HF(ads) on bare cubic-phase TaN(100), distorted, coverage 0.65 per nm², reacted: split into F (on Ta) and H (on Ta), 1 F-H bond opened / r²SCAN+rVV10 (remark: the thin slab distorts; the surface is metastable, as it has a lower form) / shortest adsorbate–surface F–Ta distance: 1.90 Å / shortest adsorbate–surface H–Ta distance: 1.78 Å